DFT results

Q: What does HSE06 on r2SCAN geometries give for the metal with the most spin at an O vacancy holding one H (charge 0; with one electron trapped on metals) in amorphous GaZnO_x (Ga/Zn = 5/1) (remark: not checked against measurements; a learned potential made the glass; this method's Ga and In couplings were 30 to 70% too small in two measured radicals; the isotropic part lacks core polarization; such forms are almost never the stable ones; some sites may ionize in a larger cell; some sites aren't minima in HSE06)?
A: The isotropic ⁶⁹Ga hyperfine coupling (mean over 21 sites where that is Ga) is 2290 MHz, the isotropic ⁶⁹Ga hyperfine coupling (lowest of 21 sites where that is Ga) is 972 MHz, the isotropic ⁶⁹Ga hyperfine coupling (highest of 21 sites where that is Ga) is 4889 MHz, the scatter (1σ) of the isotropic ⁶⁹Ga hyperfine coupling (over 21 sites where that is Ga) is 1184 MHz, the isotropic ⁶⁹Ga hyperfine coupling (mean over the 13 sites where it's bonded to 3 O) is 2248 MHz and the isotropic ⁶⁹Ga hyperfine coupling (mean over the 4 sites where it's bonded to 3 O and 1 H) is 2234 MHz.

Q: What does HSE06 on r2SCAN geometries give for a Ga atom (neighbours O at 1.83, 1.87, 1.91 and 1.97 Å; nearest metal Zn at 3.14 Å; 4.42 Å from the defect) at an O vacancy (charge +1; the missing O was bonded to 2 Ga and 1 Zn; nearest metals Ga at 1.7 Å, Ga at 1.7 Å, Zn at 2.0 Å, Zn at 3.1 Å and Zn at 3.5 Å) in amorphous InGaZnO_x (In/Ga/Zn molar ratio 1/3/6) (remark: not checked against measurements; a learned potential made the glass; this method's Ga and In couplings were 30 to 70% too small in two measured radicals; the isotropic part lacks core polarization; this form is never the stable one in HSE06)?
A: The Ga-69 isotropic HFCC is 146 MHz, the principal value of A(⁶⁹Ga) with the smallest magnitude is 140 MHz, the principal ⁶⁹Ga HFCC (middle in magnitude) is 141 MHz and the ⁶⁹Ga hyperfine principal value (largest in magnitude) is 155 MHz.

Task: estimate the HSE06 on r2SCAN geometries result for a Ga atom (neighbours O at 1.82, 1.83 and 1.91 Å; nearest metal Zn at 2.96 Å; 1.91 Å from the defect) with the most spin in its sphere at an O vacancy (charge +1; the missing O was bonded to 1 In, 2 Ga and 1 Zn; nearest metals Ga at 1.9 Å, Ga at 2.1 Å, In at 2.3 Å, Zn at 2.5 Å and Ga at 2.9 Å) in amorphous InGaZnO4 of low density (4.75 g/cm³) (remark: not checked against measurements; a learned potential made the glass; this method's Ga and In couplings were 30 to 70% too small in two measured radicals; the isotropic part lacks core polarization; this form is never the stable one in HSE06).
Answer: Ga-69 isotropic HFCC 2414 MHz, principal value of A(⁶⁹Ga) with the smallest magnitude 2348 MHz, principal ⁶⁹Ga HFCC (middle in magnitude) 2348 MHz and ⁶⁹Ga hyperfine principal value (largest in magnitude) 2547 MHz

Task: estimate the r2SCAN meta-GGA result for a Ga atom (neighbours O at 1.87, 1.91, 1.96, 1.97 and 1.99 Å; nearest metal Ga at 2.87 Å; 6.83 Å from the defect) at an O vacancy holding two H (charge +1; as one H on metal and a hydroxyl; the missing O was bonded to 3 Ga; nearest metals Ga at 2.0 Å, Ga at 2.2 Å, Ga at 2.6 Å, Ga at 2.7 Å and Ga at 2.9 Å) in Ga2O3 in the amorphous phase (remark: not checked against measurements; a learned potential made the glass; this method's Ga and In couplings were 30 to 70% too small in two measured radicals; the isotropic part lacks core polarization; this form is never the stable one in HSE06).
Answer: Ga-69 isotropic HFCC 88.9 MHz, principal value of A(⁶⁹Ga) with the smallest magnitude 86.7 MHz, principal ⁶⁹Ga HFCC (middle in magnitude) 86.8 MHz and ⁶⁹Ga hyperfine principal value (largest in magnitude) 93.1 MHz

Q: What does LAK on r2SCAN geometries give for a Ga atom (neighbours O at 1.82, 1.83, 1.90 and 1.93 Å; nearest metal Ga at 3.01 Å; 3.19 Å from the defect) at interstitial H (charge 0; as H on metal; nearest metals Zn at 1.7 Å, Zn at 2.8 Å, Ga at 3.2 Å, Ga at 3.3 Å and Ga at 3.4 Å) in amorphous Ga-Zn oxide (Ga:Zn = 2:1) (remark: a learned potential made the glass; the isotropic part lacks core polarization; this form is never the stable one in HSE06)?
A: The Ga-69 isotropic HFCC is -6.8 MHz, the principal value of A(⁶⁹Ga) with the smallest magnitude is -6.5 MHz, the principal ⁶⁹Ga HFCC (middle in magnitude) is -6.8 MHz and the ⁶⁹Ga hyperfine principal value (largest in magnitude) is -7.2 MHz.

Q: What does LAK on r2SCAN geometries give for a Ga atom (neighbours O at 1.81, 1.85 and 1.87 Å; H at 1.84 Å; nearest metal Zn at 2.83 Å; 1.79 Å from the defect) at an O vacancy holding one H (charge 0; as H on metal; the missing O was bonded to 2 Ga and 1 Zn; nearest metals Ga at 1.8 Å, Ga at 1.9 Å, Zn at 2.6 Å, Ga at 3.5 Å and Zn at 3.6 Å) in amorphous In-Ga-Zn oxide (In:Ga:Zn = 1:3:2) (remark: not checked against measurements; a learned potential made the glass; the isotropic part lacks core polarization; this form is never the stable one in HSE06)?
A: The Ga-69 isotropic HFCC is 801 MHz, the principal value of A(⁶⁹Ga) with the smallest magnitude is 762 MHz, the principal ⁶⁹Ga HFCC (middle in magnitude) is 764 MHz and the ⁶⁹Ga hyperfine principal value (largest in magnitude) is 875 MHz.

Q: What does r2SCAN meta-GGA give for a Ga atom (neighbours O at 1.85, 1.85, 1.86 and 1.93 Å; nearest metal Ga at 3.05 Å; 4.61 Å from the defect) at an O vacancy (charge +1; the missing O was bonded to 1 In and 2 Ga; nearest metals Ga at 1.8 Å, Ga at 2.0 Å, In at 2.1 Å, Ga at 3.6 Å and Ga at 3.6 Å) in amorphous In-Ga oxide (In:Ga = 1:5) (remark: not checked against measurements; a learned potential made the glass; this method's Ga and In couplings were 30 to 70% too small in two measured radicals; the isotropic part lacks core polarization; this form is never the stable one in HSE06)?
A: The Ga-69 isotropic HFCC is 58.4 MHz, the principal value of A(⁶⁹Ga) with the smallest magnitude is 55.5 MHz, the principal ⁶⁹Ga HFCC (middle in magnitude) is 56.0 MHz and the ⁶⁹Ga hyperfine principal value (largest in magnitude) is 63.7 MHz.

Task: estimate the LAK on r2SCAN geometries result for a Ga atom (neighbours O at 1.84, 1.85, 1.86 and 1.89 Å; nearest metal Zn at 3.18 Å; 4.83 Å from the defect) at an O vacancy (charge +1; the missing O was bonded to 1 Ga and 3 Zn; nearest metals Ga at 1.8 Å, Zn at 2.1 Å, Zn at 2.7 Å, Ga at 2.8 Å and Zn at 3.1 Å) in amorphous GaZnO_x (Ga/Zn = 1/1) (remark: not checked against measurements; a learned potential made the glass; the isotropic part lacks core polarization; this form is never the stable one in HSE06).
Answer: Ga-69 isotropic HFCC 80.7 MHz, principal value of A(⁶⁹Ga) with the smallest magnitude 76.6 MHz, principal ⁶⁹Ga HFCC (middle in magnitude) 77.1 MHz and ⁶⁹Ga hyperfine principal value (largest in magnitude) 88.4 MHz

Q: What does r2SCAN meta-GGA give for a Ga atom (neighbours O at 1.84, 1.84, 1.89 and 2.08 Å; nearest metal Ga at 2.89 Å; 2.14 Å from the defect) at an O vacancy (charge +1; the missing O was bonded to 1 In, 1 Ga and 1 Zn; nearest metals In at 2.0 Å, Ga at 2.1 Å, Zn at 2.2 Å, Ga at 3.3 Å and Ga at 3.7 Å) in amorphous In-Ga-Zn oxide (In:Ga:Zn = 1:4:1) (remark: not checked against measurements; a learned potential made the glass; this method's Ga and In couplings were 30 to 70% too small in two measured radicals; the isotropic part lacks core polarization; this form is never the stable one in HSE06)?
A: The Ga-69 isotropic HFCC is 165 MHz, the principal value of A(⁶⁹Ga) with the smallest magnitude is 152 MHz, the principal ⁶⁹Ga HFCC (middle in magnitude) is 154 MHz and the ⁶⁹Ga hyperfine principal value (largest in magnitude) is 188 MHz.